Computed values

When Ba4N2BrI (No. 166) is calculated with DFT (PBEsol), the Debye temperature (elastic) is 195.8 K. We ran MACE-MPA-0 (machine-learned potential) on Cd2Si2PSb3 (No. 5) and found that its Debye temperature (elastic) is 192.3 K. When B7P2As3Sb2 (No. 160) is calculated with DFT (PBEsol), the Debye temperature (elastic) is 649.5 K. When Sc2Te3 (C2/c) is calculated with DFT (PBEsol), the Debye temperature (elastic) is 241.1 K. When CaPbCdO2Br2 (Cm) is calculated with DFT (PBEsol), the Debye temperature (elastic) is 196.2 K. We ran DFT (PBEsol) on Zn2SiTe4 (No. 121) and found that its Debye temperature (elastic) is 200.2 K. When CaNbP2 (No. 166) is calculated with DFT (PBEsol), the Debye temperature (elastic) is 471.9 K. When BeMg3SeS3 (No. 8) is calculated with DFT (PBEsol), the Debye temperature (elastic) is 351.6 K. We ran DFT (LDA) on LaAlSeS (No. 6) and found that its Debye temperature (elastic) is 337.2 K. When Y2VSbO8 (No. 119) is calculated with DFT (PBEsol), the Debye temperature (elastic) is 443.5 K. When KScS2 (No. 164) is calculated with DFT (PBEsol), the Debye temperature (elastic) is 394.8 K. We ran DFT (PBEsol) on K2TlAsI6 (No. 146) and found that its Debye temperature (elastic) is 99.31 K.